First-principles data

Formula, Space group, Method, Result
Heusler V3Al, -, DFT-r2SCAN, ⟨V_Bader⟩(V) 14.0 Å³; ⟨V_Bader⟩(Al) 14.9 Å³
RbLiGe2Cl6, C2/c, r²SCAN+rVV10, E_hull 55 meV atom⁻¹; E_coh per atom 3.29 eV atom⁻¹; density 2.79 g/cm^3